Calculated properties

Compound; Space group; Method; Position of the reflectivity dip [nm]; R at the reflectance dip [%]
CoPd2Ti3; #123; r²SCAN; 520; 42